Computed values

crystal & space group & method & remark & formation energy [eV per atom] \\
\hline
orthorhombic SrSn$_{3}$Te$_{3}$Se & Amm2, orthorhombic & PET-OMAD-S (machine-learned potential) & - & -0.67 \\
tetragonal MgZn$_{4}$STe$_{4}$ & I-4, tetragonal & PBEsol+D3(BJ) & doubtful: it includes the strain energy of another functional's geometry & -0.47 \\